Computed values

ThBaSiO5 (space group P21/c), (10-1) slab; r2SCAN; E_surf 0.52 J/m2
W3TaZn4Ba8O24 (space group Pm-3m), (110) slab; r2SCAN; E_surf 1.00 J/m2
Ga16Co15Hf (space group Fm-3m), (111) slab; r2SCAN; E_surf 1.82 J/m2
HfGa5ZnN7 (space group C222), (170) slab; r2SCAN (remark: may be polar); E_surf 1.99 J/m2
RhY4Se3 (space group Cmcm), (110) slab; r2SCAN; E_surf 0.68 J/m2
HfSc2Y2N5 (space group R-3m), (10-17) slab; r2SCAN; E_surf 1.65 J/m2
Co3Fe4Sc (space group P4/mmm), (001) slab; r2SCAN; E_surf 1.85 J/m2
SnGaNi (space group R-3m), (01-12) slab, no spin; PBEsol; E_surf 0.94 J/m2
ZnBe4Se5 (space group Cmc21), (530) surface; r2SCAN+rVV10; E_surf 0.60 J/m2
ordered Hf0.5Zr0.5O2 (space group P-4m2), (100) slab; r2SCAN+rVV10; E_surf 1.76 J/m2
HfGa5MnY17O36 (space group Cm), (11-1) slab; r2SCAN; E_surf 1.17 J/m2
Ba23HgSb8(BO3)8 (space group P3m1), (01-12) surface; r2SCAN (remark: may be polar); E_surf 0.62 J/m2
GaZn3Mg8Se12 (space group Cm), (30-1) slab; r2SCAN (remark: may be polar); E_surf 0.48 J/m2
Ta3SiC2 (space group P63/mmc), (20-21) slab; r2SCAN; E_surf 1.99 J/m2
MnCe2N3 (space group Immm), (101) slab; r2SCAN+rVV10; E_surf 1.91 J/m2
GaYbCsSe3 (space group Cmcm), (112) slab; r2SCAN (remark: perhaps lowered by a distortion); E_surf 0.39 J/m2